Compound & Case & Theory & Remark & Energy change of the overall reaction per etched atom [eV] \\
\hline
fluorinated monoclinic HfO$_2$($\bar{1}$11) surface at a F coverage of 18.3 nm⁻² & reaction Hf* + 4 F* + Hdmae(g) → Hf vacancy + HfF3(dmae)(g) + HF(g) (dmae = 2-dimethylaminoethoxide) at a top Hf atom (originally bonded to 6 F; already out on the surface, 6.3 Å from its lattice site), reconstructed surface, 1.31 nm² cell & r2SCAN+rVV10 & this method missed its lab check on which materials etch; the surface has many rebuilt forms, and lower ones may exist; the surface is metastable, as it has a lower form & 2.24 \\